Computed values

Within r2SCAN, ScPuSe2 (R-3m) is found to have a V/N of 22.9 Å³ per atom.
Within r2SCAN, Ba6CuAg (P-31c) is found to have a V/N of 53.9 Å³ per atom.
Sr2ScNi9 (R-3m) was studied in r2SCAN, where its V/N equals 14.5 Å³ per atom.
KMnP4O12 (C2/m) was studied in r²SCAN+U, where its V/N equals 14.6 Å³ per atom.
La4IrPtAg2 (P2/m) was studied in r2SCAN, where its V/N equals 29.1 Å³ per atom.
Within r2SCAN, GdNiSi2 (Cmcm) is found to have a V/N of 16.4 Å³ per atom.
MgIn4Bi3 (P-1) was studied in r²SCAN+rVV10, where its V/N equals 28.8 Å³ per atom.
SrCo12B6 (R-3m) was studied in r2SCAN, where its V/N equals 10.0 Å³ per atom.
Within r²SCAN+rVV10, LiHgCl3 (Cmc21) is found to have a V/N of 23.6 Å³ per atom.
Within r2SCAN, TlPbVO5 (C2/c) is found to have a V/N of 15.0 Å³ per atom.
Within r2SCAN, ScFeRuP2 (I-4m2) is found to have a V/N of 13.7 Å³ per atom.
Within r²SCAN+rVV10, Ac2RhCl (R-3m) is found to have a V/N of 31.2 Å³ per atom.
YScPdAg (P4mm) was studied in r2SCAN, where its V/N equals 20.7 Å³ per atom.
Within r2SCAN, Mg2NbNi3Sb3 (Cc) is found to have a V/N of 18.0 Å³ per atom.
Within r2SCAN, Cu4AuSi (Imma) is found to have a V/N of 12.8 Å³ per atom.
Rb2KNaH4 (Cmcm) was studied in r2SCAN, where its V/N equals 24.3 Å³ per atom.